First-principles data

Crystal, Space group, Case, Theory, Remark, Ionization potential [eV]
In5P3As2, Cm, "(010) surface, 8.6 Å film", GGA-PBE, -, 5.1
rhombohedral Al2O3, "R-3, #148", "(11-20) surface plane, film 9.6 angstroms in thickness", GGA-PBEsol, -, 7.4
trigonal CuInO2, "P3m1, #156", "(11-20) surface plane, film 3.4 angstroms in thickness", GGA-PBE, -, 4.9
Sb2Se2Te, R3m, "sheet, 2 layers", PBEsol+D3(BJ), doubtful, 5.6
monoclinic Pb6S5Se, "C2/m, #12", "(0 1 0) surface plane, film 12.6 angstroms in thickness", GGA-PBEsol, -, 4.5
tetragonal Zn5S2Se3, "I-4m2, #119", "(1 0 0) surface plane, film 4.0 angstroms in thickness", GGA-PBE, -, 5.8
WMoO6, Pmc21, "sheet, 1 layer", GGA-PBE, doubtful, 8.8
monoclinic SnGeS2Se2, "P2/m, #10", "two-dimensional (2D) nanosheet, 1 layer thick", PBEsol+D3(BJ), -, 5.8
CsO, Immm, "(010) surface, 6.4 Å film", GGA-PBEsol, -, 2.4
trigonal SnGe3, "P3m1, #156", "(11-20) surface plane, slab thickness 8.4 Å, H-passivated", DFT-LDA, -, 4.7
wurtzite MgTe, P63mc, "(10-10) surface, 11.9 Å film", GGA-PBE, -, 5.8
InAl2AsBi2, Cm, "(010) surface, 6.7 Å film", GGA-PBEsol, -, 4.5
Mo3Se2S4, -, "neutral sulfur on the selenium site in a sheet, supercell of 36 atoms", GGA-PBE, doubtful, 5.7
Ag2O, -, "slab model of the (111) surface, ~8 Å thick, outermost O replaced by S", HSE06@PBE, -, 6.3
orthorhombic SnGeN2, "Ima2, #46", "(0 1 0) surface plane, film 11.5 angstroms in thickness", GGA-PBEsol, -, 4.5
rock-salt LiH, -, "(1 1 0) surface plane, film 5.6 angstroms in thickness", LAK, -, 4.8